First-principles data

formula & symmetry & system & method & remark & result \\
\hline
α-quartz SiO$_2$ & P3$_2$21 & Br$_{O}$, total magnetic moment 1 μB for q = 0 and 0 μB for q = -1 & r2SCAN meta-GGA & - & generalized coordinate change ΔQ, charge states 0/-1 6.87 amu^½ Å; maximum atomic displacement between charge states 0 and -1 0.51 angstrom \\
Ru & P63/mmc & in biaxial tension in (10-10), equal strains in the plane, free along its normal & r2SCAN meta-GGA & past the first instability in r2SCAN & Ru–Ru distance for the most elongated neighbor pair under 15% biaxial strain 3.110 angstrom; Ru–Ru distance for the most elongated neighbor pair under 16% biaxial strain 3.137 angstrom \\